Calculated properties

1. TaTiSi (space group P-62m): PET-OMat-S (machine-learned potential) (remark: without LO-TO splitting) highest zone-center phonon 473 cm⁻¹
2. ordered NbW<sub>0.5</sub>Mo<sub>2.5</sub> (space group Imm2): MACE-MPA-0 (machine-learned potential) lowest optical phonon at the zone centre (negative if imaginary) 97.67 cm⁻¹
3. InAl2P2Bi (space group Imm2): WC theoretical band gap 0.00 eV
4. Br<sub>2</sub>O<sub>3</sub>S<sub>2</sub>Sn (space group P3<sub>1</sub>21): TM theoretical smallest direct gap 1.005 eV